Computed values

formula & symmetry & functional & remark & result & measured \\
\hline
Au2CuMg3Y3 & #189 & DFT-r2SCAN & - & volume 22.2 Å³/atom & - \\
C7H15B10N & #2 & r²SCAN+rVV10 & - & mean electron mass 4.80 m_e & - \\
V2S3 & #11 & DFT-r2SCAN & - & shear modulus 49.4 GPa; Young's modulus 121 GPa; Poisson ratio 0.23; density 3.81 g/cm³; hydrostatic bulk modulus 73.2 GPa; universal anisotropy index 0.32 & V2S3 (monoclinic): density 4.7 g/cm³ \\
Co3CrHf2 & #166 & DFT-r2SCAN & - & mean interband ε2 from 800 to 2500 nm 43 & - \\
ordered FeSe1.5S0.5 & #6 & DFT-r2SCAN & - & distance to the next valence band 0.21 eV & - \\
PdCaF5 & #71 & DFT-r2SCAN & - & energy above hull 56 meV/atom; cohesive energy 4.12 eV/atom; density 3.68 g/cm³ & - \\
GaGe2Si & I-42d & DFT-r2SCAN & - & absorption of a small sphere in water (400 to 700 nm) 13 μm²/μm³; absorption of a small sphere in water (700 to 1350 nm) 14 μm²/μm³ & - \\
PaRb2S3 & #12 & r²SCAN+rVV10 & - & mean Bader basin volume (Rb) 27.9 Å³; mean Bader basin volume (Pa) 21.1 Å³; mean Bader basin volume (S) 34.5 Å³ & - \\
C14H12F2N4O4 & #9 & r²SCAN+rVV10 shifted to the HSE06 gap & - & refractive index at 589 nm (at 6° from c) 1.58; refractive index at 589 nm (nearly perpendicular to the bc plane) 1.84; refractive index at 589 nm (along b) 1.84 & - \\
HfUSr2P4 & #10 & DFT-r2SCAN & - & sizes of spin moments (with spin-orbit coupling, U) 1.70 μB; net spin moment (with spin-orbit coupling) 1.74 μB per formula unit & - \\
MgLaCsI6 & #149 & r²SCAN shifted to the HSE06 gap with spin–orbit coupling & - & refractive index at 589 nm (across c) 1.95; refractive index at 589 nm (along c) 1.90 & - \\
GaBa3As3 & #62 & r²SCAN+rVV10 & - & energy of formation -1.20 eV/atom & - \\
MnCs4As2S8 & #2 & r²SCAN+rVV10 & - & electrons per atom (filled shells, Cs 5p) 6.0; band centre from the valence band top (filled shells, Cs 5p) -8.10 eV; electrons per atom (filled shells, Mn 3d) 5.3; band centre from the valence band top (filled shells, Mn 3d) -2.41 eV; electrons per atom (filled shells, As 4s) 1.4; band centre from the valence band top (filled shells, As 4s) -13.36 eV & - \\
ZrMgAc2O6 & #14 & DFT-HSE06 & - & theoretical band gap 6.15 eV & - \\
Na3NdSm2S6 & C2/m & DFT-r2SCAN & - & mean Bader charge (Na) 0.87 e; mean Bader charge (Nd) 1.96 e; mean Bader charge (Sm) 1.95 e; mean Bader charge (S) -1.41 e & - \\
PdLiF4 & #14 & DFT-r2SCAN & - & energy above hull 15 meV/atom; cohesive energy 3.59 eV/atom; density 4.52 g/cm³ & - \\
Au2Pd3Mg2 & #12 & DFT-r2SCAN & metallic, and in good metals electrons carry most of the heat & bulk over shear modulus 3.01; longitudinal sound speed 4.07 km/s; transverse sound speed 1.95 km/s; mean sound speed 2.19 km/s; Debye temperature 259 K; minimum lattice thermal conductivity 0.70 W/(m K) & - \\
C12H12N4O7 & #4 & r²SCAN+rVV10 shifted to the HSE06 gap & - & onset of direct absorption at 1 per μm 3.04 eV; theoretical onset above band gap 0.00 eV; onset of direct absorption at 10 per μm 3.09 eV; direct absorption at 589 nm 0.00 per μm; efficiency of an ideal solar cell 0.5 μm thick by direct absorption 4.1 % & - \\
FeMn3 & #47 & DFT-r2SCAN & - & resistivity times mean free path along worst axis 22.5 ×10⁻¹⁶ Ω m²; spin polarisation of current -15 % & - \\
ULa3Cs4Se8 & #166 & r²SCAN+rVV10 & - & volume 35.4 Å³/atom & - \\
Ir2BaSi2 & #139 & DFT-r2SCAN & - & colour CIELAB (L*) 71; colour CIELAB (a*) 6; colour CIELAB (b*) 7; colour CIELAB (C*) 9 & - \\
VPdS2 & #160 & DFT-r2SCAN & - & interband ε2 (0.5 eV) 1.1; interband ε2 (0.75 eV) 8.1; interband ε2 (1 eV) 12; interband ε2 (1.25 eV) 20; interband ε2 (1.5 eV) 22; interband ε2 (2 eV) 13 & - \\
SrSiO3 & #19 & r²SCAN shifted to the HSE06 gap & - & refractive index at 589 nm (along a) 1.65; refractive index at 589 nm (along b) 1.65; refractive index at 589 nm (along c) 1.66 & SrSiO3 (hexagonal SrSiO3): refractive index 1.606 (single crystal, at 486.1 nm, in the basal plane), refractive index 1.634 (single crystal, at 656.3 nm, along c) \\
Sn6RhBa2 & #164 & DFT-r2SCAN & - & plasma frequency 3.11 eV; rms Fermi velocity 4.98 ×10⁵ m/s; resistivity times mean free path 27.7 ×10⁻¹⁶ Ω m²; lowest plasma frequency 3.10 eV; highest plasma frequency 3.14 eV; resistivity times mean free path along best axis 27.5 ×10⁻¹⁶ Ω m² & - \\
ordered Ba0.5Ca0.5Ag2 & #191 & DFT-r2SCAN & - & field gradient Vzz (Ba) -3.45 ×10²¹ V/m²; field gradient's asymmetry (Ba) 0.00; quadrupole coupling size (Ba) 19.7 MHz; highest NQR line (Ba) 9.85 MHz; field gradient Vzz (Ca) 1.41 ×10²¹ V/m²; field gradient's asymmetry (Ca) 0.00 & - \\
TiPd14Sn & P4/mmm & DFT-r2SCAN & - & colour CIELAB (L*) 85; colour CIELAB (a*) 0.00; colour CIELAB (b*) 3; colour CIELAB (C*) 3 & - \\
PaS2O8F & #164 & DFT-r2SCAN & - & hole mass (in the ab plane) 3.4 m_e; hole mass (along c) 14 m_e & - \\
InPt3Ca2 & #166 & DFT-r2SCAN & - & nearest neighbours (Pt–In) 2.71 Å; nearest neighbours (Ca–Pt) 3.18 Å & - \\
Ag(HF2)2F2 & C2/m & r²SCAN+rVV10 & - & electron density of states mass 33 m_e; effective density of conduction states at 300 K 4.7e+21 per cm³; distance to the next conduction band of its spin 0.33 eV; hole mass 5.0 m_e; hole mass within layers 5.2 m_e; hole density of states mass 7.4 m_e & - \\
RhNb4Ta5 & #123 & DFT-r2SCAN & - & elastic constant (C11) 270 GPa; elastic constant (C12) 185 GPa; elastic constant (C13) 155 GPa; elastic constant (C33) 282 GPa; elastic constant (C44) 47.6 GPa; elastic constant (C66) 55.1 GPa & - \\
PbRb2GeCl6 & #1 & r²SCAN shifted to the HSE06 gap with spin–orbit coupling & - & refractive index at 589 nm (at 30° from a) 2.26; refractive index at 589 nm (at 44° from b) 2.26; refractive index at 589 nm (at 45° from c) 2.52 & - \\
InY6La & #123 & DFT-r2SCAN & - & unscreened plasma energy of free electrons 2.11 eV; least unscreened plasma energy over polarisations 1.98 eV; lowest plasmon 11.74 eV; plasmonic quality −ε1/ε2 at 633 nm 0.27; sunlight absorbed by an opaque piece 41 %; daylight through a 10 nm film 30 % & - \\